Computed values

MoSeTe, sheet, +2.4% uniaxial strain in its plane, at right angles to a shortest lattice vector | HSE06@PBE | valence band maximum below the vacuum level: 5.13 eV
ZrPtS2Se2, sheet, +1.6% biaxial strain in its plane | DFT (PBE) (remark: doubtful) | valence band maximum below the vacuum level: 5.98 eV
VOBrI, sheet, on the lattice of NbOBrI | DFT (PBEsol) | valence band maximum below the vacuum level: 5.34 eV
MoS₂, 2D sheet, +1.6% uniaxial strain in its plane, at right angles to a shortest lattice vector | hybrid DFT (HSE06) | valence band maximum below the vacuum level: 6.36 eV
BiCl₃, 2D sheet, -1.6% uniaxial strain in its plane, at right angles to a shortest lattice vector | DFT (LDA) | valence band maximum below the vacuum level: 7.82 eV
SnPtSe₄, 2D sheet, +1.2% biaxial strain in its plane | rev-vdW-DF2 | valence band maximum below the vacuum level: 5.70 eV
LaLuGeI₂, 2D sheet, +1.2% biaxial strain in its plane | DFT (PBEsol) (remark: doubtful) | valence band maximum below the vacuum level: 4.63 eV
In₂GaBi₃S₉, 2D sheet | DFT (PBE) (remark: doubtful) | valence band maximum below the vacuum level: 6.49 eV
GaTe, 2D sheet, +1.5% biaxial strain in its plane | DFT (LDA) | valence band maximum below the vacuum level: 5.46 eV
WSSe, 2D sheet, +3% biaxial strain in its plane | DFT (PBEsol) (remark: doubtful) | valence band maximum below the vacuum level: 5.04 eV
InSbTe₃, 2D sheet | HSE06@PBE (remark: doubtful) | valence band maximum below the vacuum level: 5.11 eV
WSTe, sheet | DFT (r2SCAN) (remark: doubtful) | valence band maximum below the vacuum level: 5.94 eV
Cd2PI, sheet, on the lattice of Cd2AsI | rSCAN | valence band maximum below the vacuum level: 4.73 eV
MoSe₂, 2D sheet, +2.4% uniaxial strain in its plane, at right angles to a shortest lattice vector, other dimensions held | DFT (LDA) | valence band maximum below the vacuum level: 5.46 eV
ScSbSe₂Te, 2D sheet | optB86b-vdW (remark: doubtful) | valence band maximum below the vacuum level: 6.18 eV
H₂FeO₂, 2D sheet | hybrid DFT (HSE06) | valence band maximum below the vacuum level: 2.51 eV
ordered PtS₀.₅Se₁.₅, 2D sheet | DFT (LDA) (remark: doubtful) | valence band maximum below the vacuum level: 5.89 eV
HgTaSeS₂, 2D sheet | LAK | valence band maximum below the vacuum level: 6.37 eV
ordered W₀.₅Mo₀.₅O₃, 2D sheet | DFT (PBE) (remark: doubtful) | valence band maximum below the vacuum level: 8.85 eV
ordered InTe₀.₅Se₀.₅, 2D sheet | r2SCAN+D3(BJ) (remark: doubtful) | valence band maximum below the vacuum level: 5.87 eV
GeBi₂Te₄, 2D sheet | HSE03 (remark: doubtful) | valence band maximum below the vacuum level: 4.75 eV
SnO, 2D sheet, -0.8% biaxial strain in its plane | PBE+D3 | valence band maximum below the vacuum level: 5.34 eV
MgSc₂Se₄, 2D sheet | DFT (PBE) | valence band maximum below the vacuum level: 5.72 eV
GeBiSbSe₄, 2D sheet | DFT (LDA) (remark: doubtful) | valence band maximum below the vacuum level: 5.68 eV
Bi2Te2S, sheet | DFT (PBE) (remark: doubtful) | valence band maximum below the vacuum level: 5.35 eV
TiSnS₄, 2D sheet, +2.4% biaxial strain in its plane | DFT (PBEsol) | valence band maximum below the vacuum level: 6.52 eV
MoSSe, 2D sheet | DFT (r2SCAN) (remark: doubtful) | valence band maximum below the vacuum level: 6.17 eV
SnGeS4, sheet | DFT (PBE) | valence band maximum below the vacuum level: 6.57 eV
SnSe₂, 2D sheet, +6% biaxial strain in its plane | DFT (PBE) | valence band maximum below the vacuum level: 6.56 eV
ordered ZrSnTe₀.₅S₁.₅Se₂, 2D sheet | DFT (PBE) (remark: doubtful) | valence band maximum below the vacuum level: 5.86 eV
HfS2, sheet, +4% uniaxial strain along a shortest lattice vector | DFT (PBE) | valence band maximum below the vacuum level: 6.40 eV
ordered Sb₂Se₁.₅Te₁.₅, 2D sheet, -1.5% biaxial strain in its plane | rSCAN | valence band maximum below the vacuum level: 5.13 eV